Simulation summary

bare Cu(111) surface, reaction HfCp(NMe2)3 → Hf(C5H5)(NMe2)2* + NMe2* (HfCp(NMe2)3 = (cyclopentadienyl)tris(dimethylamido)hafnium) at a full inhibitor layer of pyrrole (bound by pyrrole → C4H4N* + ½ H2; 4.0 per nm²), lateral cell area 1.48 nm², under 10 Pa of gas; transition-state theory on rev-vdW-DF2//r2SCAN+rVV10 (remark: not checked against measurements; a product has no bond to the surface, and might desorb; an unconfirmed saddle; the inhibitors move aside, over an unknown barrier; the product can fall back, so it assumes a further step that takes 1 s; with estimated vibrations); log10(net TOF / s⁻¹) at 150 °C, without competing reactions -14.3; log10(net TOF / s⁻¹) at 250 °C, without competing reactions -12.7; log10(net TOF / s⁻¹) at 350 °C, without competing reactions -12.9
AlN (space group P63mc), ordered alloy with Zn on 1 of 8 Al sites, wurtzite structure, neutral Al7ZnN8 cell of symmetry P3m1, in tension along [0001], other stresses relaxed; r²SCAN (remark: on a k-mesh that may miss the band edges); calculated E<sub>LUMO</sub> − E<sub>HOMO</sub> at tensile strain ε = 0% (0 in case of carrier doping by the impurity) 0.00 eV; calculated E<sub>LUMO</sub> − E<sub>HOMO</sub> at tensile strain ε = 1% (0 in case of carrier doping by the impurity) 0.00 eV; calculated E<sub>LUMO</sub> − E<sub>HOMO</sub> at tensile strain ε = 2.5% (0 in case of carrier doping by the impurity) 0.00 eV; calculated E<sub>LUMO</sub> − E<sub>HOMO</sub> at tensile strain ε = 5% (0 in case of carrier doping by the impurity) 0.00 eV; calculated E<sub>LUMO</sub> − E<sub>HOMO</sub> at tensile strain ε = 7.5% (0 in case of carrier doping by the impurity) 0.00 eV; calculated E<sub>LUMO</sub> − E<sub>HOMO</sub> at tensile strain ε = 10% (0 in case of carrier doping by the impurity) 0.00 eV
Pt_4 on bare wz-ZnO(10-10), most favorable lying-down configuration; r2SCAN+rVV10 (remark: the flat form isn't level); shortest Pt-Pt distance in the cluster 2.47 Å; shortest bond length to surface O 1.98 Å; q<sub>B</sub>(cluster) -0.13 e; sum of the Hirshfeld spin moments of the cluster atoms 0.0 μ_B; cluster adhesion energy referenced to the unrelaxed gas-phase cluster in its supported shape (positive means bound) 6.90 eV
non-crystalline InGaZnO<sub>4</sub> formed by cooling at 270 kelvin per picosecond, Ga atom (with a share of the trapped electrons; neighbours O at 1.89, 1.90, 1.95 and 2.19 Å; nearest metal Zn at 2.60 Å; 3.64 Å from the defect) at an O vacancy holding one H (charge -1; as H on metal; the missing O was bonded to 2 In and 2 Zn; nearest metals Zn at 1.8 Å, In at 2.1 Å, Zn at 2.1 Å, In at 2.4 Å and Ga at 3.3 Å); r²SCAN (remark: not checked against measurements; a learned potential made the glass; it may ionize in a larger cell; metals trap two of the electrons, and in HSE06 such forms are almost never as stable as charge +1; without the cell's charged background, about 0.2 eV higher per unit of positive charge; with the core hole its sign may differ); Ga 1s XPS binding energy shift (initial-state approximation) referenced to the mean of all Ga sites in the defect-free film -0.02 eV; initial-state gallium 1s core-electron binding energy minus that of the same atom without the defect -0.29 eV
amorphous Al<sub>2</sub>O<sub>3</sub> surface with an OH density of 7.2 nm⁻², reaction O-H* + Ru(C6H6)(chd) → O-Ru(C6H6)(chd·H)* (Ru(C6H6)(chd) = (benzene)(1,3-cyclohexadiene)ruthenium), lateral cell area 1.11 nm², under 10 Pa of gas; transition-state theory on r2SCAN+rVV10 (remark: this method missed its lab check on sticking probabilities; a lower path may exist; one patch of a glass that a learned potential made; other bonds change too; the slab has a lower form); base-10 logarithm of the reverse rate coefficient in s⁻¹ at 250 °C 5.8
amorphous ZrO2, one He atom, at one cell's lowest site, centred 2.2 Å from the nearest atom of the undisturbed glass, closest contact He to O 2.33 Å; r2SCAN+rVV10 (remark: not checked against measurements; a learned potential made the glass); ΔE<sub>sol</sub> (free gas → dissolved state, negative if exothermic) 0.33 eV; ZPE correction to the solution energy 0.06 eV
zinc-blende Ge<sub>0.5</sub>Si<sub>0.5</sub>, interstitial H atom, ordered cell, defect charge -1, scattering by free carriers not included; HSE06 (partly with r2SCAN force constants) + T-matrix and Boltzmann transport (remark: the same calculation in r2SCAN missed its lab check on dopants that give free carriers; from a small supercell, whose images affect the defect strongly; the real, disordered material conducts heat much less well); κ<sub>L</sub> at room temperature with 1 × 10¹⁷ defects/cm³ 133 W m-1 K-1; lattice thermal conductivity (LTC) with 1 × 10^18 defects/cm^3 at room temperature 132 W m-1 K-1; lattice thermal conductivity at room temperature for a defect concentration of 1 × 10¹⁹ cm⁻³ 123 W m-1 K-1; lattice thermal conductivity at room temperature for a defect concentration of 1 × 10²⁰ cm⁻³ 84.8 W m-1 K-1; lattice thermal conductivity (LTC) with 1 × 10^21 defects/cm^3 at room temperature 36.9 W m-1 K-1
the gas-phase dissociative ionization e⁻ + Si(O)MeCl → Si(O)Me + Cl⁺ + 2 e⁻; ωB97M-V//ωB97X-D3(BJ) (remark: not checked against measurements); thermodynamic threshold energy at 0 K 17.59 eV